Task: estimate the PBEsol on HSE06 geometries result for an arsenic dopant on an aluminum site in 2H-aluminum nitride (charge -3, spin 1/2, about C1 symmetry, nucleus: Al with 4 N at 1.81 to 1.90 Å, 3.22 Å from the atom with the most spin) (remark: this charge is never the stable one).
Answer: ²⁷Al quadrupolar coupling constant -4.79 MHz and spin density integrated over the atom's Voronoi cell 0.008 electrons

Q: What does DD-PBE0 on HSE06 geometries give for Si on Al's site next to a vacancy of Al in α-Al2O3 (R-3c) (charge +1, spin 3/2, about C3 symmetry, nucleus: Al with 6 O at 1.80 to 2.07 Å, 1.94 Å from the atom with the most spin, mean of 3 alike) (remark: the ground state is unsure)?
A: The ²⁷Al quadrupolar coupling constant is 2.69 MHz and the spin density integrated over the atom's Voronoi cell is -0.006 electrons.